Relaxed structures from a DFT study of these cases:
- bulk tetragonal (P4mm) BaTiO3; stress-free
- bulk fcc Pt; stress-free
- a shorted capacitor of tetragonal (P4mm) BaTiO3 (001) between Pt(001) electrodes; 25 cation planes thick, ending in BaO, fcc Pt strained to fit the film, abrupt single-domain model

They can include metastable forms, forms that only their symmetry keeps from distorting, and reference structures, such as a clean host or a free molecule. Many lattices were held, and may come from another functional. Learned potentials proposed many of the starting structures, and made any amorphous part.

A periodic stack of film and electrode (13 Ba, 37 O, 10 Pt and 12 Ti atoms), relaxed in r2SCAN+rVV10 with its third lattice vector free:
72
Lattice="3.9652 0 0 0 3.9652 0 0 0 62.3897" pbc="T T T"
Ba 0 0 0.038
O 1.983 0 1.911
O 0 1.983 1.911
Ti 1.983 1.983 2.034
O 1.983 1.983 3.862
Ba 0 0 4.02
O 1.983 0 5.97
O 0 1.983 5.97
Ti 1.983 1.983 6.123
O 1.983 1.983 7.949
Ba 0 0 8.095
O 1.983 0 10.049
O 0 1.983 10.049
Ti 1.983 1.983 10.205
O 1.983 1.983 12.031
Ba 0 0 12.175
O 1.983 0 14.127
O 0 1.983 14.127
Ti 1.983 1.983 14.283
O 1.983 1.983 16.108
Ba 0 0 16.252
O 1.983 0 18.201
O 0 1.983 18.201
Ti 1.983 1.983 18.355
O 1.983 1.983 20.18
Ba 0 0 20.325
O 1.983 0 22.275
O 0 1.983 22.275
Ti 1.983 1.983 22.43
O 1.983 1.983 24.256
Ba 0 0 24.4
O 1.983 0 26.353
O 0 1.983 26.353
Ti 1.983 1.983 26.508
O 1.983 1.983 28.334
Ba 0 0 28.477
O 1.983 0 30.427
O 0 1.983 30.427
Ti 1.983 1.983 30.581
O 1.983 1.983 32.406
Ba 0 0 32.55
O 1.983 0 34.499
O 0 1.983 34.499
Ti 1.983 1.983 34.653
O 1.983 1.983 36.478
Ba 0 0 36.622
O 1.983 0 38.574
O 0 1.983 38.574
Ti 1.983 1.983 38.728
O 1.983 1.983 40.554
Ba 0 0 40.696
O 1.983 0 42.648
O 0 1.983 42.648
Ti 1.983 1.983 42.801
O 1.983 1.983 44.623
Ba 0 0 44.773
O 1.983 0 46.748
O 0 1.983 46.748
Ti 1.983 1.983 46.893
O 1.983 1.983 48.686
Ba 0 0 48.857
Pt 0 0 52.005
Pt 1.983 1.983 51.969
Pt 1.983 0 53.898
Pt 0 1.983 53.898
Pt 1.983 1.983 55.814
Pt 0 0 55.851
Pt 1.983 0 57.77
Pt 0 1.983 57.77
Pt 0 0 59.536
Pt 1.983 1.983 59.986
O 1.983 1.983 62.084
